First-principles data

1. SrRuO3 (I4/mcm), +2.25% biaxial strain in the (001) plane: PET-OMat-S (machine-learned potential) E(ε) − E(0) 8.781 meV/atom, mean in-plane normal stress in the tension-positive convention 4.694 GPa
2. ordered W₀.₅Mo₀.₅SSe, 2D form, in-plane ε_xx = ε_yy = +3.2%: Stillinger-Weber (force field) E(ε) − E(0) 24.72 meV/atom, mean normal membrane stress (tension positive) 3.857 N/m